Calculated properties

delta2-molybdenum mononitride was studied in vdW-DF-cx, where its average DOS within approximately ±0.2 eV of the Fermi level equals 0.478 states/eV per atom and its average Fermi velocity equals 6.831 10⁵ m/s.
Within MACE-MPA-0 (machine-learned potential), BaAl2SnO6 (space group P4/mmm) (remark: without LO-TO splitting) is found to have a maximum zone-center phonon frequency (no LO-TO splitting) of 742 1/cm.